formula & symmetry & system & functional & remark & result \\
\hline
Li1 S2 Y1 & I4$_1$/amd & +0.8% biaxial strain parallel to (001) & DFT-r2SCAN & - & calculated minimum vertical band gap 2.413 eV \\
Pb5SSe4 & C2/m & - & DFT-HSE06 & - & ΔH$_f$ -0.6 eV/atom \\
Pb4 S4 Se1 Zn1 & R3m & - & DFT-PBEsol & without LO-TO splitting & highest optical phonon frequency at Γ 291 cm^-1 \\
CdSiP2 & I-42d & - & DFT-r2SCAN & - & volume 21 A^3/atom \\
BaNiO3 & P63mc & -3% uniaxial strain along [11-20] & optB88-vdW & doubtful & calculated energy gap 0.9 eV \\
Sc6Sn2N & Fm-3m & - & DFT-HSE06 & without LO-TO splitting & highest optical phonon frequency at Γ 447 cm^-1 \\
Al1 As1 C2 Nb4 & P$\bar{6}$m2 & - & DFT-r2SCAN & - & 300 K lattice-scattering resistivity in the basal plane 19.47 μΩ cm; ρ$_c$ (phonon-limited, 300 K) 103.9 μΩ cm; electron-phonon coupling constant λ 0.459; electronic MFP λ$_e$ (T = 300 K) 6.303 nm \\
S2 Sr1 & I4/mcm & - & DFT-r2SCAN & - & Voigt–Reuss–Hill shear modulus 31.42 GPa; E$_{Hill}$ 78.68 GPa; single-crystal elastic constant C11 88.51 GPa; single-crystal elastic constant C12 54.41 GPa; single-crystal elastic constant C13 24.46 GPa \\
Au1 Nb7 & P4/mmm & - & DFT-PBEsol & - & lowest Γ-point phonon frequency excluding acoustic modes (imaginary reported as negative) 93.23 cm^-1 \\
Cu2 Ga1 In1 & P4/mmm & - & vdW-DF-cx & - & DOS near E$_F$ (about ±0.2 eV) 0.330 states/eV per atom \\
Al3 Ni1 & P$\bar{1}$ & - & DFT-HSE06 & - & DOS near E$_F$ (about ±0.4 eV) 0.367 states/eV per atom \\
Ag1 H4 Mo1 N1 S4 & I$\bar{4}$ & - & PET-OMAD-S+D3(BJ) (machine-learned potential) & - & lowest Γ-point phonon frequency excluding acoustic modes (imaginary reported as negative) -175.8 cm^-1 \\
Al2 Co3 V1 & P4/mmm & in the ZrCo$_3$Al$_2$ lattice & DFT-r2SCAN & - & lowest Γ-point phonon frequency excluding acoustic modes (imaginary reported as negative) 133.6 cm^-1 \\
Hg1 Pb1 S2 & P3m1 & - & SevenNet-0 (machine-learned potential) & without LO-TO splitting & highest optical phonon frequency at Γ 248 cm^-1 \\
C1 N1 Ru2 W2 & Imm2 & - & DFT-PBEsol & - & lowest Γ-point phonon frequency excluding acoustic modes (imaginary reported as negative) -67.19 cm^-1 \\
Be1 Pb1 S2 & Pmc2$_1$ & - & DFT-HSE06 & - & density 4.905 g/cc; mean NN distance 2.261 Å; a 3.650 Å; unit-cell parameter b 8.777 Å; unit-cell parameter c 5.925 Å; average distance from the Pb site to its 4 nearest neighbors 2.842 Å \\